First-principles data

r2SCAN meta-GGA predicts that LuGaO3 in R-3 has a computed band gap of 4.47 eV.

DD-r²SCANH gives BeB2O4 in R-3 a computed band gap of 11.61 eV.

HSE06 hybrid DFT predicts that Cs2CaMgF6 (cesium calcium magnesium fluoride) in Fm-3m has a computed band gap of 9.49 eV.

DFT (PBE) gives MgB2O4 in I-4 a computed band gap of 6.47 eV.

r2SCAN meta-GGA gives Zr5Bi3Se in P63/mcm (no spin) a computed band gap of 0.00 eV.

HSE06 hybrid DFT gives Bi2GaTe3Cl3 in P31m a computed band gap of 2.06 eV.

DD-r²SCANH predicts that MgF2·5H2O in C2/c has a computed band gap of 10.86 eV.

TASK gives ScAlN2 (scandium aluminum nitride) in R-3m a computed band gap of 1.59 eV.

When Se (P3121) is measured, the band gap is 1.8 eV (0 K). r²SCAN+D3 predicts that Se in C2/c has a computed band gap of 0.40 eV.

r2SCAN meta-GGA gives Sc3Ni3Al4 in Im-3m a computed band gap of 0.00 eV.

When NaSbSe2 (Fm-3m) is measured, the band gap is 1.3 eV (298 K, approximate). DD-r²SCANH with spin-orbit coupling gives NaSbSe2 in P2_1/c a computed band gap of 1.21 eV.

HSE06 hybrid DFT gives Mg2SeS in R-3m a computed band gap of 2.90 eV.